Task: estimate the optB88-vdW//r²SCAN+rVV10 result for tricarbonyl(trimethylenemethane)ruthenium adsorbed on a full inhibitor layer of ethanethiol (bound by EtSH → C2H5S* + ½ H2; 6.1 per nm²) on clean Cu(111) surface (1.48 nm² surface unit cell) (remark: not checked against measurements).
Answer: molecular ΔE_ads (negative for binding) -0.41 eV

Task: estimate the ωB97M-V//ωB97X-D3(BJ) result for the gas-phase dissociative electron attachment e⁻ + SF2Br → SF2 + Br⁻ (remark: not checked against measurements).
Answer: 0 K thermochemical limit for the reaction -2.79 eV

Q: What does r²SCAN ΔSCF on HSE06 geometries give for a Si atom (bonded to 3 O at 1.62 to 1.69 Å and 1 C at 1.85 Å; 2.6 Å from the defect's centre; 0.9 Å into the amorphous SiO2 from the interface at the C face (000-1) of 4H-SiC) at an O vacancy (charge +2; 1.7 Å into the amorphous SiO2 from the interface at the C face (000-1) of 4H-SiC) in a stack of SiO₂/4H-SiC stack with (0001) and (000-1) interfaces (remark: atoms' shifts narrowly missed their lab check; one small model of the interface; the frozen core made Si's shifts 12% too large in test molecules; includes this model's interface dipole)?
A: The Si 2p binding energy minus its average over interior sites of the 4H-SiC without the defect is 2.61 eV.

Q: What does rev-vdW-DF2 give for the reaction Ir(MeCp)(cod)* → Ir(cod)* + (MeCp)* on Ir(111) (cod: 1,5-cyclooctadiene) (remark: this method puts whole depositions too far uphill)?
A: The reaction energy relative to isolated adsorbed species, without coadsorbate interactions is -2.84 eV.

Q: What does RPBE on rescaled r²SCAN geometries give for a free-standing (111) slab, 1.19 nm thick, of Ag in Fm-3m, no. 225 (5 monolayers, 300 K, transport along [1-21]) (remark: not checked against measurements)?
A: The G_ball/W (ΔEF = -0.2 eV) is 12.6 G₀/nm, the G_ball/W (ΔEF = -0.1 eV) is 13.0 G₀/nm, the G_ball/W (ΔEF = +0.1 eV) is 13.2 G₀/nm and the G_ball/W (ΔEF = +0.2 eV) is 13.1 G₀/nm.

Task: estimate the r²SCAN ΔSCF on r²SCAN+rVV10 geometries result for a surface Al atom (bonded to 6 Ru and 3 Al, and to Sn of the adsorbate; 0.1 Å below the adsorbate-free surface's top heavy atom; one of 2 alike) beside intact adsorbed Sn(NMe2)4 on bare RuAl(110) (coverage 1.00 per nm²) (remark: its lab check passed, but had no case like this; partly dissociated, with a bond stretched by over 18%; its calibration, in a metal, may not carry over; at best metastable, as a reacted form is lower).
Answer: Al 2p3/2 core-level binding energy relative to EF (calibrated against one experimental peak) 71.72 eV

Q: What does LAK with a full core hole on r²SCAN geometries give for an O atom (neighbours Zn at 1.91 Å (which has 5 O), In at 2.16 Å (6 O), In at 2.21 Å (6 O), In at 2.26 Å (6 O)) in amorphous ternary oxide containing indium and zinc in a mole ratio of 1 to 1 (defect-free, melt-quenched sample 4, broadened by 1 eV, energy scale aligned to the experimental peak of ZnO) (remark: such values missed their lab check; a learned potential made the glass)?
A: The onset energy of the oxygen K-edge NEXAFS spectrum at the 0.25 Mb level is 531.61 eV, the O K-edge XAS centroid (528–548 eV) is 538.39 eV, the oxygen K-edge absorption peak energy (1st of 2 peaks) is 533.7 eV and the photon energy of O K-edge absorption peak 2 of 2 is 539.1 eV.

Q: What does RPBE + transition-state theory with r²SCAN vibrations give for the Ni adatom on Al-terminated D513 Ni2Al3(10-10) (non-reconstructed surface, lowest-γ termination) (remark: the same calculation in r2SCAN missed its lab check on pure metals' adatoms; a lower form of the defect may exist)?
A: The log10 of the defect diffusion coefficient in cm²/s at 300 °C perpendicular to [010] is -11.4, the log₁₀ δD (surface mass transport, cm³/s, 100 °C, across [010], stoichiometric) is -35.7, the log₁₀ δD (surface mass transport, cm³/s, 300 °C, across [010], stoichiometric) is -26.5 and the log₁₀ δD (surface mass transport, cm³/s, 400 °C, across [010], stoichiometric) is -23.9.